monoclinic ZrO2, complex of Si substituting for Zr and a vacancy on the O sublattice (SiZr–VO), charge -1, spin 1/2, on the O site with 3 Zr at a mean 2.09 Å, about C1 symmetry, nucleus: Zr with 7 O at 2.04 to 2.29 Å, 3.41 Å from the atom with the most spin by PBEsol on HSE06 geometries (remark: the isotropic part lacks core polarization) -> b(⁹¹Zr) (axial hf coupling, A∥ = a + 2b) -1.06 MHz